Calculated properties

With HSE06 on r²SCAN geometries, we obtain for an O atom (bonded to 3 In and 1 Zn; 2.44 Å from the defect) at an O vacancy (charge 0; the missing O was bonded to 3 In and 1 Ga; nearest metals In at 1.6 Å, In at 2.2 Å, In at 2.5 Å, Ga at 2.6 Å and Zn at 3.4 Å) in amorphous InGaZnO4 of low density (4.75 g/cm³) (remark: such values missed their lab check; a learned potential made the glass; the sign means little, as η is near 1) a ¹⁷O quadrupolar coupling constant C_Q of 1.60 MHz.